First-principles data

Calculations on orthorhombic manganese iron lead germanide Mn₄Fe₂Pb₃Ge₃ (Pmmm) (1 + 1 superlattice) with DFT (PBEsol) yield an electronic DOS in a window of about ±0.4 eV centered on the Fermi energy of 0.584 states/eV per atom, a spin polarization P close to the Fermi level of -15.28 % and a maximum site-projected spin moment of 2.124 μB.
Calculations on monoclinic CdK₄PbSnZn (Cm) with HSE06 hybrid DFT yield a lattice parameter a of 8.538 angstrom, a b lattice parameter of 11.03 angstrom, a lattice parameter c of 6.450 angstrom, a mass per unit volume of 3.610 g/cc, an average distance from each atom to its closest neighbor of 3.215 angstrom and an interaxial angle β in the conventional cell of 91.13 degrees.
Calculations on orthorhombic Ta-Ti-W compound TaTiW₂ (Pmma) (2 + 2 superlattice) with DFT (PBEsol) yield a heat of formation of 0.0 eV atom⁻¹.
With MACE-MPA-0 (machine-learned potential), we obtain for monoclinic Sr-Ca-Pd-Al compound SrCaPd₄Al₂ (P2₁/m) (2 + 2 superlattice) a modulus of rigidity (Hill average) of 19.82 GPa, a Young's modulus E in the Hill approximation of 51.93 GPa, a Voigt-Reuss-Hill Poisson ratio ν_VRH of 0.310, a longitudinal acoustic velocity (polycrystalline average) of 3.512 km/s, an aggregate shear-wave velocity VS of 1.843 km/s and a ΘD (elastic) of 220.4 K.
Calculations on tetragonal BiNiRhSbSr (P4/nmm) (1 + 1 superlattice) with HSE06 hybrid DFT (remark: doubtful: it includes the strain energy of another functional's geometry) yield a heat of formation of -0.6 eV atom⁻¹.
Calculations on monoclinic S₂SeSnTeZr (Pm) (1 + 1 superlattice) with rVV10 yield a volume per atom of 27 Å³/atom.
With DFT (PBEsol), we obtain for trigonal Sc-Cu compound Sc₃Cu₂ (P3̄m1) an electronic DOS in a window of about ±0.4 eV centered on the Fermi energy of 1.099 states/eV per atom.
Calculations on Hf4Mo (C2/m) with HSE06 hybrid DFT (remark: doubtful: it includes the strain energy of another functional's geometry) yield a heat of formation of 0.1 eV atom⁻¹.
With DFT (PBEsol), we obtain for chalcopyrite cadmium silicon arsenide a heat of formation of -0.1 eV atom⁻¹. Experimentally, CdSiAs2 (I-42d) has a formation enthalpy of -74.5 kJ/mol.
Calculations on monoclinic Hg₂Mg₄S₂SeTe₃ (Cm) with TASK yield an electron effective mass of 0.17 m_0.
With r2SCAN meta-GGA, we obtain for orthorhombic Cl₂O₄PbSb₂Sn (Amm2) an electron effective mass of 0.38 m_0.
With DFT (PBEsol), we obtain for orthorhombic Ti-Nb-Co compound TiNbCo₄ (Pmma) (2 + 2 superlattice) a magnetic moment per atom of 0.2 μB/atom.